1. HfSi/InAlAs₂(001) interface: r²SCAN with HSE06 band edges (remark: this method failed a lab check: a barrier's change between two contacts on one III–V crystal; this method failed a lab check: a barrier's change between two nitrides or other such compounds on Si or Ge) φ_Bn 0.516 eV, φ_Bp 0.844 eV
2. film of LaBi(100) on Ag₂SiS₃(001): r²SCAN+rVV10 with HSE06 band edges (remark: this method failed a lab check: a barrier's change between two metals on one substrate) φ_Bn 0.811 eV, φ_Bp 1.70 eV
3. film of NiSi₂(111) on AlGa₃N₄(010) [wurtzite (11-20)]: r²SCAN+rVV10 with HSE06 band edges (remark: this method failed a lab check: a barrier's change between two metals on one substrate) φ_Bn 1.12 eV, φ_Bp 2.61 eV
4. film of AuZn(111) on InS(010): r²SCAN+rVV10 with HSE06 band edges (remark: this method failed a lab check: a barrier's change between two metals on one substrate) φ_Bn 1.27 eV, φ_Bp 0.623 eV
5. film of Zr₂InN(0001) on TlInS₂(0001): r²SCAN+rVV10 with HSE06 band edges (remark: this method failed a lab check: a barrier's change between two metals on one substrate) φ_Bn -0.0756 eV, φ_Bp 0.859 eV
6. Y₃Ge₅/Ge(110) interface: r²SCAN with HSE06 band edges φ_Bn 0.693 eV, φ_Bp -0.0399 eV
7. film of Al(111) on monoclinic HfZrO₄(102̄) [ferroelectric hafnia (210)]: r²SCAN+rVV10 with HSE06 band edges (remark: this method failed a lab check: a barrier's change between two metals on one substrate) φ_Bn 1.42 eV, φ_Bp 4.30 eV
8. film of VN(100) on MgAl₂O₄(100): r²SCAN+rVV10 with HSE06 band edges (remark: this method failed a lab check: a barrier's change between two metals on one substrate) φ_Bn 3.22 eV, φ_Bp 4.05 eV